First-principles data

Compound; Symmetry; System; Theory; Remark; Ionization energy [eV]
(100) trirutile Ta2VO6 surface; -; 4.8 Å film; HSE06 hybrid DFT; not the ground state; 6.5
CaPdSeO6; P312; (11-20) surface, 7.5 Å film; MS-PBEl; -; 6.2
(010) Y4AlCl5 surface; C2/m; 3.7 Å film; r²SCAN+D3(BJ)-ATM; -; 3.0
(110) Y2NiF8 surface; C2/m; 16.5 Å film; HSE06 hybrid DFT; -; 7.8